Calculated properties

Ir₂Ni₃ (101̄1) (R3̄m, #166), 9.1 Å thick layer / LDA / magnetization M: 0.26 μB per atom
Tl2Cu2HfSe4 (C2/m), (010) surface, 7.7 Å film / PBEsol / ionization energy: 5.05 eV
XA-type Fe₂CoSi, nickel atom occupying a cobalt lattice site, 1 in every 8 substituted / PBEsol / lattice constant a: 5.540 Å / mean dopant–neighbour distance over the 8 closest atoms: 2.418 Å / relative change in mean atomic volume: 0.343 %
Mn₂AuC (P6₃/mmc, #194), neutral vacant carbon site, 32-atom cell, μi = μi(pure element) / PET-OMat-S (machine-learned potential) / ΔEf: 1.37 eV
Ba₂PN₃ (001) (P1̄, #2), 18.8 Å thick layer / HSE06 / ionization energy: 3.71 eV
RhPdZnGa, film with its surfaces parallel to the (110) planes, thickness ≈ 8 Å, Sn substituted for the outermost Ga / rev-vdW-DF2 / calculated energy band gap: 0.00 eV
Mg₄Cu₂Zn (0001) (R3̄m, #166), 14.1 Å thick layer / PBEsol / γ_surf: 0.91 J/m2
Ge₃Si₂C₃ (Fmm2, #42), neutral germanium-on-carbon antisite (site 2 of 2), 40-atom cell, μi = μi(pure element) / HSE06 / ΔEf: 0.36 eV
Ti₅WRu₆ (001) (Immm, #71), 6.5 Å thick layer / HSE06 / E_vac − EF: 4.59 eV
Li₄CuNBr₂ (100) (Immm, #71), 7.3 Å thick layer / HSE06 / ionization energy: 4.25 eV
Fe3Al (P63/mmc) / MGGAC / magnetization M: 1.88 μB per atom; vs expt.: Fe3Al (Fm-3m): saturation moment per atom = 1.3 μB
FeIr₂ (P3̄m1, #164) / PBEsol / elastic stiffness coefficient c12: 181.6 GPa / elastic stiffness coefficient c13: 140.3 GPa / elastic stiffness coefficient c33: 587.4 GPa / elastic stiffness coefficient c44: 161.9 GPa / highest spin moment of any atom: 2.368 μ_B / Voigt-Reuss-Hill Poisson ratio ν_VRH: 0.239
PuBi (Fm-3m), (110) surface, 6.7 Å film / LDA (remark: not the ground state) / magnetization M: 2.60 μB per atom
Nb₁₂Cu₃Pb (Fm3̄, #202) / HSE06 / electronic density of states near the Fermi level (within about 0.4 eV): 0.986 states/eV per atom / formation energy referenced to the Pm3̄n phases of Nb₃Cu and Nb₃Pb: 37.23 meV/atom
Mn₅Ir (101̄0) (P6̄2m, #189), 7.6 Å thick layer / PBEsol / γ_surf: 3.62 J/m2
CdGa2HfO6 (P-3m1), (11-20) surface, 3.4 Å film / PBEsol / calculated lowest direct band-gap energy E_dir: 2.590 eV